At the HISS level, the (110) Ni4CoSc5 surface (#123) (4.4 Å film) shows a theoretical energy gap of 0.00 eV.
According to DFT-LDA, a nanosheet of MoSnSe4 (#8) (4 layers) has a theoretical energy gap of 0.00 eV.
At the hybrid DFT (HSE06) level, IrB2 (Pmmn) shows a theoretical energy gap of 0.00 eV.
According to rev-vdW-DF2, the (001) CuPSe surface (#62) (10.7 Å film) has a theoretical energy gap of 0.00 eV.
In experiments on bulk V2O3 (monoclinic, C2/c), the optical gap is 0.66 eV (low-temperature insulating phase). At the HSE12 level, the (10-11) surface of karelianite (vanadium sesquioxide) (6.0 Å film) shows a theoretical energy gap of 1.72 eV.
According to HISS, the (100) SnZr2 surface (#62) (5.9 Å film) has a theoretical energy gap of 0.00 eV.
According to hybrid DFT (HSE06), HgCdMgTe3 (#8) has a theoretical energy gap of 1.47 eV.
At the HISS level, the (10-11) Ir3Hf2Y2 surface (#166) (11.7 Å film) shows a theoretical energy gap of 0.00 eV.
At the hybrid DFT (HSE06) level, BiSb3TeS5 (Pm) shows a theoretical energy gap of 0.82 eV.
At the HISS level, the (001) AlLiSi2O6 surface (#15) (9.8 Å film) shows a theoretical energy gap of 6.04 eV.
According to DFT (PBEsol), the (010) AlLu2LaO6 surface (#31) (11.1 Å film) has a theoretical energy gap of 2.97 eV.
According to DFT-LDA, the (001) GaMoO3 surface (#15) (7.8 Å film) (remark: not the ground state) has a theoretical energy gap of 0.00 eV.